First-principles data

Cu₂Ga₃Se₄Br₃ [Pm, No. 6] by r²SCAN+D4 => formation energy -0.65 eV per atom
AlPBr₅Cl₃ [R3, No. 146] by r²SCAN+D4 => formation energy -0.92 eV per atom